Calculated properties

- monoclinic CdMg3S3Se in Cm: DFT (PBEsol) low-frequency dielectric constant 8
- rhombohedral BiScBa2O6 in R-3: r2SCAN meta-GGA (remark: doubtful) low-frequency dielectric constant 27
- tetragonal HgPb2ZnS4 in P-42m: DFT (PBEsol) (remark: doubtful) low-frequency dielectric constant 16
- monoclinic Zn3SSeTe in Cm: r²SCAN+D3(BJ)-ATM low-frequency dielectric constant 10
- monoclinic HfMgF6 in C2/m, with the lattice vectors of MgTiF6: DFT (PBEsol) low-frequency dielectric constant 6
- La2O3 in Pnma: r²SCAN+D3(BJ)-ATM low-frequency dielectric constant 37; vs measured: La2O3 (P-3m1): static permittivity 30 (approximate value)
- triclinic GaAlAg2S2Te2 in P1: r2SCAN meta-GGA low-frequency dielectric constant 10
- monoclinic PbSrC4N4S4 in C2: DFT (PBEsol) low-frequency dielectric constant 15